Relaxed structures from a DFT study of interstitial H near the interface of SiO2 on relaxed Si0.75Ge0.25(001)

They can include metastable forms and reference structures, such as a clean host or a free molecule. Learned potentials proposed many of the starting structures, and made any amorphous part.

A periodic cell (Ge24H5O72Si112, charge -1), relaxed in r2SCAN:
213
Lattice="10.9898 0 0 0 10.9898 0 0.0872 0.6446 30.3031" pbc="T T T"
H 2.693 8.364 0.034
O 10.493 5.406 0.119
O 10.901 0.368 0.317
O 5.287 9.122 0.422
O 3.501 10.937 0.403
Ge 6.588 1.21 0.547
Ge 1.676 7.331 0.505
Si 4.67 4.716 0.677
Si 6.564 6.257 0.71
Si 0.959 1.526 0.815
Si 9.851 10.189 0.79
Si 9.481 4.398 0.888
Si 5.767 8.227 1.713
Si 2.721 0.39 1.81
Si 5.563 2.912 1.926
Si 2.846 5.714 1.855
Si 0.087 8.492 1.927
Si 8.189 0.213 2.048
Si 10.832 2.992 2.149
Si 8.169 5.651 2.28
Si 4.189 7.102 3.216
Si 1.517 9.818 3.24
Si 4.129 1.609 3.266
Si 1.439 4.344 3.255
Si 9.663 7.142 3.321
Si 6.928 9.668 3.27
Si 9.522 1.573 3.455
Si 6.887 4.148 3.476
Ge 5.485 0.111 4.601
Si 2.841 8.45 4.638
Ge 0.044 0.146 4.657
Si 2.781 2.967 4.656
Ge 5.468 5.644 4.682
Ge 0.034 5.691 4.665
Si 8.316 8.447 4.724
Si 8.256 2.902 4.875
Ge 6.855 1.478 6.13
Ge 1.418 1.578 6.068
Si 4.105 4.289 6.106
Si 9.661 4.311 6.12
Ge 6.921 7.037 6.075
Ge 1.441 7.087 6.062
Si 4.141 9.779 6.075
Si 9.661 9.786 6.11
Si 2.79 0.162 7.449
Si 5.516 8.427 7.44
Si 0.028 2.935 7.467
Si 5.48 2.91 7.469
Si 2.766 5.666 7.467
Si 8.287 5.657 7.479
Si 0.032 8.425 7.473
Si 8.29 11.128 7.486
Si 4.121 1.548 8.83
Si 9.639 1.555 8.813
Si 1.407 4.282 8.819
Si 6.911 4.255 8.807
Si 4.139 7.056 8.795
Si 9.631 7.052 8.825
Si 1.427 9.776 8.821
Si 6.905 9.761 8.812
Si 2.779 2.933 10.185
Si 8.293 2.914 10.188
Ge 5.497 5.639 10.165
Ge 10.982 5.625 10.199
Si 2.799 8.412 10.191
Si 8.259 8.419 10.178
Ge 5.519 11.143 10.199
Ge 11.013 11.148 10.199
Ge 1.423 1.582 11.617
Ge 6.93 1.564 11.621
Si 9.619 4.245 11.617
Si 4.127 4.272 11.58
Ge 1.421 7.009 11.589
Ge 6.889 7.04 11.584
Si 4.15 9.758 11.592
Si 9.607 9.759 11.559
Si 8.247 5.627 12.946
Si 10.955 8.376 12.892
Si 2.826 11.157 12.945
Si 11.01 2.938 13.027
Si 5.521 2.979 12.963
Si 2.767 5.582 12.994
Si 5.483 8.384 12.987
Si 8.31 11.128 12.979
Si 1.354 9.766 14.147
Si 4.209 1.573 14.296
Si 4.066 7.007 14.332
Si 9.637 6.955 14.275
Si 6.948 9.707 14.29
Si 9.633 1.56 14.357
Si 1.433 4.234 14.446
Si 6.842 4.375 14.368
Si 8.242 2.987 15.644
Si 8.329 8.342 15.644
Si 2.623 8.398 15.559
Ge 5.619 11.132 15.63
Ge 0.071 11.117 15.663
Si 2.814 2.797 15.787
Ge 5.424 5.743 15.83
Ge 11.024 5.683 15.798
Ge 3.711 10.121 16.724
Si 1.994 0.809 16.911
Si 0.861 7.652 16.948
Si 10.105 9.306 16.863
Si 7.03 1.526 16.978
Si 6.884 7.184 17.114
Ge 9.73 4.095 17.181
Si 4.188 4.16 17.183
H 10.752 3.031 17.602
O 8.301 0.823 17.761
O 7.547 6.083 18.106
O 6.273 8.339 18.106
H 3.937 9.7 18.161
O 3.242 4.946 18.305
Si 5.439 2.514 18.366
O 9.723 9.731 18.414
O 1.806 0.654 18.546
O 1.132 7.506 18.575
O 4.278 1.449 18.777
Si 8.742 5.384 18.938
Si 8.767 10.902 19.016
O 0.863 5.054 19.433
O 9.771 6.548 19.429
Si 2.849 1.374 19.6
O 2.218 2.86 19.594
Si 2.342 4.429 19.567
Si 6.415 8.989 19.59
O 7.415 10.25 19.607
O 6.19 2.982 19.728
Si 0.383 6.58 19.675
O 9.536 0.812 20.11
O 4.972 9.497 20.107
O 8.098 4.683 20.251
O 6.987 7.896 20.658
Si 6.673 4.105 20.774
O 5.543 5.253 20.814
O 3.891 7.288 20.903
O 3.164 0.788 21.028
O 2.956 4.882 20.981
O 0.759 7.05 21.16
Si 4.196 8.817 21.376
Si 10.276 0.505 21.538
O 0.849 0.804 21.501
Si 4.175 5.81 21.456
O 2.857 9.506 21.835
O 9.977 9.92 21.799
O 6.859 3.43 22.215
Si 6.786 7.988 22.273
Si 2.211 11.013 22.272
O 5.344 8.684 22.553
O 9.523 1.312 22.726
Si 0.585 6.858 22.748
O 6.869 6.506 22.903
O 7.943 8.834 22.967
O 10.999 5.396 23.142
O 4.203 5.773 23.075
Si 9.513 9.129 23.112
H 1.257 10.36 23.236
O 10.449 7.852 23.284
O 3.144 0.662 23.526
O 1.971 7.062 23.539
Si 6.475 3.107 23.753
O 5.039 2.433 23.898
Si 9.133 1.981 24.129
O 9.653 3.485 24.111
Si 3.222 6.333 24.237
O 7.531 2.022 24.309
Si 10.065 4.988 24.393
Si 7.169 5.988 24.408
O 9.591 9.902 24.502
Si 3.964 1.455 24.613
O 6.548 4.505 24.584
O 8.765 5.925 24.581
O 2.775 5.084 25.148
O 3.974 7.413 25.172
O 2.991 2.467 25.438
O 9.742 1.268 25.451
O 6.559 7.037 25.49
Si 10.113 10.718 25.746
O 10.873 5.087 25.788
O 4.692 11.513 25.764
O 0.72 10.585 25.966
Si 3.147 3.889 26.154
Si 5.202 7.575 26.208
O 5.28 9.115 26.7
O 4.609 4.113 26.818
Si 4.527 10.517 27.027
O 9.407 10.124 27.095
O 2.951 10.248 27.296
O 2.175 3.912 27.429
Si 10.583 5.077 27.362
Si 1.472 10.848 27.369
O 4.96 6.645 27.519
O 1.389 1.423 27.71
O 9.082 5.598 27.704
O 10.731 3.575 27.991
Si 5.151 5.099 27.969
O 0.653 6.112 28.045
O 6.703 4.679 28.142
Si 1.213 2.923 28.235
Si 10.058 9.634 28.488
O 0.641 10.064 28.522
O 5.072 11.129 28.454
Si 7.955 5.402 28.838
O 10.079 8.049 28.763
Si 0.243 7.033 29.312
O 4.419 4.938 29.414
O 7.407 6.793 29.518
H 7.389 2.383 29.619
O 9.239 10.316 29.704
O 1.598 2.962 29.801
O 8.561 4.455 30.027
Si 5.06 11.227 30.085

A periodic cell (Ge24H5O72Si112, charge +1), relaxed in r2SCAN:
213
Lattice="10.9898 0 0 0 10.9898 0 0.0872 0.6446 30.3031" pbc="T T T"
H 2.701 8.366 0.032
O 10.496 5.418 0.123
O 10.901 0.367 0.341
O 5.289 9.107 0.421
O 3.502 10.921 0.415
Ge 6.584 1.194 0.528
Ge 1.673 7.329 0.466
Si 4.663 4.701 0.659
Si 6.574 6.237 0.695
Si 0.961 1.528 0.808
Si 9.848 10.181 0.776
Si 9.491 4.391 0.861
Si 5.771 8.219 1.709
Si 2.728 0.376 1.814
Si 2.837 5.711 1.837
Si 5.563 2.901 1.917
Si 0.09 8.478 1.916
Si 8.182 0.213 2.042
Si 10.831 2.996 2.159
Si 8.178 5.638 2.279
Si 1.442 4.345 3.243
Si 4.179 7.096 3.196
Si 1.507 9.811 3.224
Si 4.13 1.609 3.259
Si 9.664 7.134 3.305
Si 6.934 9.662 3.261
Si 9.516 1.571 3.44
Si 6.884 4.143 3.458
Ge 5.487 0.107 4.605
Si 2.841 8.445 4.637
Ge 0.044 0.142 4.659
Si 2.782 2.966 4.659
Ge 0.034 5.688 4.669
Ge 5.46 5.653 4.679
Si 8.312 8.44 4.726
Si 8.248 2.901 4.88
Ge 6.855 1.472 6.126
Ge 1.419 1.574 6.06
Si 4.109 4.284 6.096
Si 9.66 4.305 6.11
Ge 6.92 7.03 6.069
Ge 1.445 7.084 6.053
Si 4.142 9.773 6.066
Si 9.662 9.779 6.099
Si 0.029 2.93 7.477
Si 5.478 2.91 7.484
Si 2.771 5.664 7.477
Si 8.283 5.652 7.49
Si 0.033 8.421 7.483
Si 5.515 8.422 7.454
Si 2.791 11.147 7.457
Si 8.291 11.119 7.497
Si 4.122 1.539 8.832
Si 9.639 1.549 8.812
Si 6.912 4.25 8.811
Si 1.413 4.276 8.818
Si 4.141 7.049 8.798
Si 9.634 7.045 8.822
Si 1.43 9.77 8.819
Si 6.905 9.755 8.815
Si 2.779 2.927 10.205
Si 8.294 2.908 10.209
Ge 5.497 5.636 10.193
Ge 10.986 5.622 10.217
Si 2.797 8.406 10.211
Si 8.259 8.411 10.198
Ge 5.521 11.138 10.222
Ge 11.015 11.144 10.216
Ge 1.422 1.572 11.626
Ge 6.931 1.558 11.634
Si 9.624 4.24 11.625
Si 4.128 4.263 11.593
Ge 1.426 7 11.599
Ge 6.894 7.035 11.598
Si 4.152 9.748 11.601
Si 9.611 9.752 11.564
Si 10.957 8.37 12.92
Si 5.523 2.972 12.995
Si 2.767 5.575 13.022
Si 8.251 5.621 12.973
Si 5.483 8.379 13.016
Si 2.825 11.148 12.966
Si 8.313 11.121 13.004
Si 11.012 2.931 13.053
Si 1.362 9.755 14.164
Si 4.208 1.557 14.313
Si 9.644 6.944 14.294
Si 6.959 9.695 14.307
Si 9.64 1.547 14.378
Si 6.847 4.369 14.393
Si 4.068 7 14.353
Si 1.434 4.226 14.468
Si 2.627 8.389 15.587
Si 8.253 2.985 15.673
Si 8.331 8.329 15.668
Ge 0.075 11.102 15.689
Ge 5.617 11.119 15.655
Si 2.817 2.782 15.81
Ge 11.023 5.669 15.833
Ge 5.427 5.735 15.858
Ge 3.717 10.107 16.758
Si 2 0.793 16.939
Si 10.104 9.292 16.89
Si 7.041 1.513 16.994
Si 0.862 7.644 16.974
Si 6.885 7.177 17.145
Ge 9.739 4.08 17.226
Si 4.184 4.154 17.203
H 10.764 3.01 17.62
O 8.312 0.805 17.758
O 7.554 6.064 18.11
O 6.277 8.336 18.121
H 3.951 9.684 18.192
O 3.238 4.936 18.314
Si 5.438 2.501 18.389
O 9.714 9.714 18.43
O 1.805 0.636 18.565
O 1.139 7.505 18.591
O 4.266 1.449 18.781
Si 8.743 5.385 18.971
Si 8.765 10.894 19.034
O 0.86 5.056 19.438
O 9.775 6.554 19.433
Si 2.84 1.37 19.625
O 2.202 2.852 19.585
Si 2.334 4.422 19.584
Si 6.412 8.987 19.612
O 7.402 10.257 19.608
O 6.207 2.98 19.727
Si 0.387 6.582 19.698
O 9.541 0.812 20.109
O 4.963 9.487 20.113
O 8.098 4.684 20.275
O 6.992 7.896 20.67
Si 6.67 4.101 20.794
O 5.537 5.244 20.811
O 3.884 7.277 20.907
O 3.177 0.791 21.046
O 2.956 4.867 20.992
O 0.765 7.055 21.174
Si 4.187 8.805 21.387
Si 10.281 0.494 21.539
O 0.857 0.782 21.482
Si 4.173 5.802 21.466
O 2.848 9.5 21.835
O 9.965 9.912 21.793
O 6.844 3.416 22.226
Si 6.784 7.982 22.289
Si 2.209 11.004 22.283
O 5.339 8.673 22.56
O 9.535 1.306 22.723
Si 0.588 6.865 22.765
O 6.868 6.495 22.911
O 7.94 8.828 22.984
O 11.006 5.4 23.145
O 4.205 5.764 23.083
Si 9.51 9.13 23.117
H 1.248 10.363 23.246
O 10.452 7.858 23.297
O 3.145 0.648 23.534
O 1.977 7.067 23.55
Si 6.474 3.094 23.769
O 5.031 2.436 23.923
Si 9.13 1.98 24.119
O 9.621 3.493 24.075
Si 3.223 6.325 24.244
O 7.528 1.999 24.307
Si 10.06 4.981 24.382
Si 7.177 5.979 24.416
O 9.595 9.92 24.497
Si 3.958 1.446 24.62
O 6.566 4.493 24.597
O 8.775 5.933 24.591
O 2.767 5.073 25.148
O 3.976 7.397 25.187
O 9.758 1.289 25.447
O 2.975 2.447 25.45
O 6.565 7.023 25.503
Si 10.117 10.737 25.738
O 10.871 5.04 25.781
O 4.685 11.501 25.77
O 0.723 10.594 25.975
Si 3.139 3.876 26.146
Si 5.207 7.563 26.213
O 5.284 9.101 26.714
O 4.603 4.098 26.813
Si 4.523 10.499 27.021
O 9.404 10.142 27.089
Si 10.581 5.051 27.349
O 2.951 10.228 27.315
O 2.175 3.909 27.433
Si 1.476 10.838 27.376
O 4.968 6.634 27.532
O 9.081 5.579 27.698
O 1.404 1.409 27.752
O 10.732 3.562 28.012
Si 5.144 5.084 27.957
O 0.641 6.099 28.034
Si 1.219 2.917 28.235
O 6.691 4.652 28.158
Si 10.051 9.635 28.469
O 0.635 10.053 28.53
O 5.07 11.118 28.454
Si 7.951 5.383 28.82
O 10.061 8.048 28.756
Si 0.226 7.03 29.282
O 4.409 4.921 29.41
O 7.413 6.776 29.516
H 7.393 2.386 29.614
O 9.235 10.311 29.701
O 1.602 2.971 29.813
O 8.562 4.445 30.024
Si 5.055 11.209 30.072

A periodic cell (Ge24H5O72Si112, net moment 1 μB), relaxed in r2SCAN:
213
Lattice="10.9898 0 0 0 10.9898 0 0.0872 0.6446 30.3031" pbc="T T T"
H 2.704 8.378 0.03
O 10.504 5.422 0.117
O 10.907 0.381 0.326
O 5.294 9.127 0.417
O 3.508 10.942 0.405
Ge 6.593 1.214 0.534
Ge 1.681 7.343 0.481
Si 4.673 4.72 0.664
Si 6.575 6.26 0.699
Si 0.965 1.54 0.808
Si 9.855 10.197 0.779
Si 9.492 4.407 0.869
Si 5.774 8.236 1.707
Si 2.731 0.396 1.807
Si 2.848 5.724 1.841
Si 5.569 2.919 1.918
Si 0.095 8.497 1.917
Si 8.191 0.225 2.041
Si 10.836 3.006 2.151
Si 8.18 5.657 2.275
Si 1.446 4.357 3.245
Si 4.189 7.111 3.202
Si 1.517 9.827 3.227
Si 4.135 1.621 3.258
Si 9.669 7.15 3.309
Si 6.937 9.677 3.261
Si 9.524 1.584 3.444
Si 6.892 4.158 3.462
Ge 5.492 0.12 4.599
Si 2.847 8.459 4.634
Ge 0.05 0.156 4.655
Si 2.787 2.979 4.654
Ge 0.04 5.701 4.664
Ge 5.469 5.661 4.677
Si 8.319 8.455 4.721
Si 8.257 2.913 4.875
Ge 6.861 1.486 6.125
Ge 1.425 1.588 6.06
Si 4.113 4.298 6.097
Si 9.667 4.32 6.111
Ge 6.926 7.045 6.069
Ge 1.449 7.097 6.054
Si 4.147 9.788 6.066
Si 9.668 9.794 6.101
Si 5.521 8.436 7.444
Si 2.796 0.171 7.45
Si 0.034 2.944 7.469
Si 5.485 2.922 7.473
Si 2.774 5.677 7.469
Si 8.29 5.666 7.481
Si 0.038 8.434 7.475
Si 8.296 11.135 7.488
Si 4.127 1.555 8.827
Si 9.645 1.564 8.809
Si 1.415 4.29 8.815
Si 6.917 4.264 8.806
Si 4.146 7.065 8.793
Si 9.638 7.061 8.821
Si 1.434 9.785 8.817
Si 6.91 9.77 8.81
Si 2.785 2.942 10.192
Si 8.299 2.923 10.195
Ge 5.503 5.649 10.176
Ge 10.989 5.635 10.205
Si 2.804 8.421 10.199
Si 8.264 8.426 10.186
Ge 0.03 11.158 10.205
Ge 5.526 11.153 10.208
Ge 1.428 1.59 11.619
Ge 6.936 1.573 11.625
Si 4.133 4.28 11.583
Si 9.627 4.254 11.618
Ge 1.429 7.016 11.592
Ge 6.896 7.05 11.588
Si 4.157 9.765 11.594
Si 9.614 9.768 11.559
Si 10.961 8.385 12.902
Si 11.016 2.946 13.037
Si 5.527 2.988 12.975
Si 2.772 5.591 13.005
Si 8.254 5.636 12.956
Si 5.488 8.394 12.998
Si 8.317 11.136 12.989
Si 2.831 11.165 12.953
Si 1.362 9.774 14.152
Si 4.214 1.578 14.302
Si 4.072 7.016 14.34
Si 9.644 6.963 14.282
Si 6.957 9.714 14.296
Si 9.64 1.567 14.364
Si 6.849 4.385 14.377
Si 1.438 4.242 14.455
Si 2.63 8.406 15.568
Ge 5.624 11.139 15.639
Si 8.251 2.998 15.655
Si 8.334 8.348 15.653
Ge 0.078 11.122 15.672
Si 2.821 2.803 15.795
Ge 11.028 5.688 15.811
Ge 5.43 5.751 15.841
Ge 3.719 10.128 16.736
Si 2.002 0.815 16.921
Si 10.11 9.312 16.873
Si 7.039 1.534 16.985
Si 0.866 7.66 16.957
Si 6.889 7.192 17.126
Ge 9.738 4.1 17.199
Si 4.192 4.17 17.192
H 10.762 3.033 17.606
O 8.313 0.828 17.756
O 7.555 6.086 18.105
O 6.279 8.349 18.11
H 3.948 9.704 18.171
O 3.243 4.957 18.304
Si 5.444 2.52 18.376
O 9.725 9.736 18.418
O 1.81 0.659 18.551
O 1.139 7.518 18.579
O 4.278 1.458 18.776
Si 8.747 5.396 18.951
Si 8.771 10.911 19.021
O 0.866 5.066 19.432
O 9.777 6.563 19.427
Si 2.85 1.385 19.607
O 2.218 2.869 19.583
Si 2.343 4.439 19.57
Si 6.418 9.001 19.598
O 7.413 10.266 19.602
O 6.201 2.992 19.728
Si 0.39 6.593 19.682
O 9.542 0.825 20.107
O 4.972 9.506 20.107
O 8.103 4.695 20.259
O 6.995 7.91 20.661
Si 6.676 4.116 20.781
O 5.546 5.263 20.809
O 3.892 7.296 20.901
O 3.172 0.802 21.033
O 2.962 4.888 20.982
O 0.767 7.064 21.162
Si 4.196 8.825 21.377
Si 10.28 0.511 21.537
O 0.855 0.808 21.493
Si 4.179 5.82 21.456
O 2.856 9.517 21.832
O 9.975 9.927 21.792
O 6.856 3.438 22.219
Si 6.789 7.999 22.278
Si 2.212 11.021 22.274
O 5.345 8.691 22.554
O 9.528 1.319 22.723
Si 0.589 6.872 22.752
O 6.873 6.515 22.904
O 7.944 8.846 22.974
O 11.005 5.408 23.138
O 4.208 5.782 23.074
Si 9.515 9.141 23.11
H 1.257 10.371 23.238
O 10.451 7.864 23.284
O 3.146 0.669 23.526
O 1.976 7.074 23.542
Si 6.476 3.115 23.758
O 5.036 2.449 23.907
Si 9.132 1.992 24.123
O 9.643 3.498 24.093
Si 3.226 6.341 24.236
O 7.531 2.026 24.307
Si 10.067 4.995 24.383
Si 7.176 5.997 24.408
O 9.601 9.92 24.496
Si 3.963 1.463 24.612
O 6.557 4.513 24.588
O 8.773 5.939 24.583
O 2.778 5.09 25.144
O 3.978 7.418 25.174
O 9.748 1.288 25.448
O 2.986 2.468 25.443
O 6.566 7.044 25.493
Si 10.119 10.739 25.738
O 10.878 5.079 25.779
O 4.692 11.519 25.761
O 0.726 10.605 25.968
Si 3.149 3.894 26.147
Si 5.207 7.582 26.206
O 5.284 9.12 26.704
O 4.612 4.115 26.813
Si 4.529 10.522 27.02
O 9.41 10.141 27.088
Si 10.588 5.079 27.35
O 2.955 10.253 27.303
O 2.181 3.925 27.428
Si 1.478 10.857 27.37
O 4.966 6.652 27.521
O 1.401 1.43 27.73
O 9.088 5.605 27.696
O 10.737 3.584 27.997
Si 5.153 5.104 27.958
O 0.653 6.121 28.034
O 6.704 4.681 28.144
Si 1.22 2.935 28.232
O 5.077 11.137 28.45
Si 10.059 9.646 28.476
O 0.643 10.071 28.523
Si 7.959 5.407 28.824
O 10.075 8.061 28.76
Si 0.242 7.044 29.293
O 4.421 4.94 29.408
O 7.416 6.799 29.513
H 7.398 2.397 29.613
O 9.242 10.327 29.699
O 1.603 2.982 29.805
O 8.568 4.464 30.02
Si 5.064 11.23 30.073

A periodic cell (Ge24H5O72Si112, net moment 1 μB), relaxed in r2SCAN:
213
Lattice="10.9898 0 0 0 10.9898 0 0.0872 0.6446 30.3031" pbc="T T T"
H 2.735 8.354 0.021
O 10.649 5.234 0.105
O 10.919 0.376 0.296
O 5.306 9.133 0.424
O 3.516 10.965 0.379
Ge 6.62 1.23 0.553
Ge 1.742 7.338 0.571
Si 4.716 4.748 0.718
Si 6.593 6.302 0.735
Si 0.966 1.534 0.833
Si 9.872 10.208 0.819
Si 9.51 4.375 0.889
Si 5.778 8.258 1.746
Si 2.748 0.41 1.81
Si 5.598 2.932 1.94
Si 2.893 5.717 1.907
Si 0.122 8.517 1.949
Si 8.212 0.231 2.071
Si 10.836 2.979 2.182
Si 8.227 5.681 2.26
Si 4.223 7.13 3.247
Si 4.153 1.63 3.269
Si 1.455 4.351 3.271
Si 9.699 7.166 3.336
Si 6.949 9.688 3.288
Si 1.558 9.845 3.251
Si 9.54 1.574 3.494
Si 6.94 4.177 3.47
Ge 5.505 0.133 4.609
Si 2.869 8.474 4.65
Ge 0.069 0.151 4.674
Si 2.805 2.985 4.658
Ge 0.061 5.708 4.679
Ge 5.51 5.661 4.686
Si 8.345 8.466 4.729
Si 8.282 2.927 4.888
Ge 6.878 1.505 6.14
Ge 1.446 1.598 6.075
Si 4.131 4.307 6.104
Si 9.685 4.331 6.134
Ge 1.471 7.113 6.075
Ge 6.954 7.06 6.087
Si 4.164 9.801 6.086
Si 9.683 9.797 6.126
Si 5.536 8.45 7.441
Si 2.813 0.178 7.452
Si 5.498 2.936 7.469
Si 0.051 2.954 7.468
Si 2.797 5.681 7.462
Si 8.312 5.674 7.484
Si 0.048 8.441 7.48
Si 8.316 11.147 7.486
Si 4.14 1.573 8.824
Si 9.662 1.579 8.812
Si 1.441 4.296 8.812
Si 6.934 4.275 8.805
Si 4.157 7.082 8.792
Si 9.649 7.075 8.825
Si 1.453 9.791 8.819
Si 6.932 9.78 8.809
Si 8.313 2.936 10.174
Si 2.804 2.954 10.174
Ge 11.002 5.638 10.179
Ge 5.514 5.659 10.157
Si 2.818 8.431 10.181
Si 8.282 8.439 10.168
Ge 0.045 11.164 10.191
Ge 5.534 11.162 10.183
Si 9.624 9.779 11.548
Ge 1.453 1.603 11.608
Ge 6.948 1.589 11.605
Si 4.141 4.292 11.57
Si 9.636 4.266 11.598
Ge 1.433 7.028 11.576
Ge 6.912 7.063 11.577
Si 4.168 9.777 11.577
Si 5.538 3.004 12.943
Si 8.272 5.644 12.927
Si 10.958 8.389 12.874
Si 2.852 11.166 12.932
Si 0.037 2.962 12.994
Si 2.779 5.599 12.968
Si 5.497 8.413 12.965
Si 8.323 11.147 12.954
Si 1.371 9.769 14.121
Si 4.244 1.59 14.279
Si 9.649 1.586 14.313
Si 6.867 4.394 14.347
Si 4.072 7.039 14.292
Si 9.64 6.979 14.271
Si 6.964 9.733 14.274
Si 1.438 4.261 14.415
Si 2.636 8.406 15.548
Si 8.272 3.002 15.617
Si 8.329 8.371 15.645
Ge 0.065 11.127 15.611
Ge 5.668 11.162 15.64
Si 2.816 2.813 15.733
Ge 0.057 5.719 15.786
Ge 5.449 5.8 15.78
Ge 3.736 10.136 16.687
Si 1.992 0.804 16.82
Si 10.12 9.33 16.836
Si 7.092 1.565 16.992
Si 0.874 7.685 16.952
Ge 9.727 4.145 17.149
Si 4.185 4.223 17.068
Si 6.867 7.243 17.122
H 10.719 3.09 17.659
O 8.303 0.943 17.955
H 3.91 9.743 18.149
O 3.226 5.025 18.197
O 7.499 6.157 18.16
O 6.265 8.396 18.185
Si 5.457 2.618 18.258
O 9.741 9.758 18.404
O 1.821 0.646 18.498
O 1.107 7.571 18.617
O 4.321 1.501 18.687
Si 8.721 5.417 18.909
Si 8.842 10.916 19.072
O 0.819 5.086 19.349
Si 2.875 1.478 19.397
O 2.178 2.915 19.448
Si 2.305 4.49 19.409
O 9.73 6.584 19.472
Si 6.456 9.048 19.635
O 6.084 3.082 19.696
Si 0.344 6.602 19.657
O 7.517 10.24 19.745
O 9.711 0.695 20.227
O 8.073 4.719 20.243
O 5.037 9.605 20.265
Si 6.631 4.174 20.723
O 2.929 4.893 20.846
O 5.531 5.369 20.806
O 6.894 7.921 20.753
O 3.147 0.992 20.914
O 3.799 7.348 20.868
O 0.756 6.948 21.188
Si 4.111 8.841 21.317
Si 4.103 5.824 21.363
Si 10.263 11.305 21.697
O 2.86 9.624 21.906
O 9.972 9.725 21.882
O 0.86 0.484 21.976
Si 2.439 11.207 22.122
O 6.786 3.479 22.168
Si 6.814 7.917 22.341
Si 0.47 6.662 22.743
O 5.229 8.592 22.674
O 9.461 1.128 22.834
O 4.056 5.802 22.977
O 6.848 6.464 22.964
O 10.99 5.167 23.139
O 7.835 8.873 23.087
O 10.163 7.509 23.177
Si 9.458 8.935 23.175
H 4.808 8.311 23.546
O 3.016 0.606 23.575
O 1.81 7.02 23.607
O 5.049 2.208 23.735
Si 6.388 3.092 23.677
Si 9.114 1.848 24.239
Si 3.154 6.344 24.206
O 7.55 2.187 24.302
O 9.989 3.178 24.352
Si 10.106 4.765 24.445
O 6.224 4.473 24.532
O 8.648 5.47 24.531
Si 7.093 5.832 24.453
Si 3.947 1.43 24.621
O 9.788 9.59 24.567
O 4.089 7.521 24.9
O 2.885 5.175 25.246
O 3.033 2.547 25.334
O 9.423 0.95 25.533
O 6.577 6.972 25.498
O 4.629 11.468 25.748
O 10.88 5.189 25.783
Si 10.059 10.5 25.839
O 0.673 10.602 26.003
Si 3.184 3.898 26.196
Si 5.19 7.552 26.16
O 5.242 9.089 26.643
O 4.63 4.007 26.895
O 9.394 9.835 27.148
Si 4.493 10.491 27.06
O 2.914 10.235 27.285
O 2.155 3.891 27.401
Si 10.604 5.149 27.378
O 4.789 6.574 27.363
Si 1.435 10.847 27.416
O 1.369 1.431 27.705
O 9.106 5.683 27.692
O 10.723 3.618 27.945
O 6.733 4.8 28.05
Si 5.153 5.093 27.978
O 0.703 6.164 28.027
Si 1.181 2.934 28.247
O 5.074 11.098 28.445
O 0.622 10.032 28.544
Si 10.057 9.534 28.599
Si 7.97 5.488 28.832
O 10.111 7.981 28.971
O 4.466 4.995 29.427
Si 0.347 6.982 29.398
O 7.382 6.861 29.497
H 7.409 2.394 29.608
O 9.237 10.324 29.731
O 1.573 2.984 29.797
O 8.56 4.516 29.996
Si 5.085 11.241 30.104
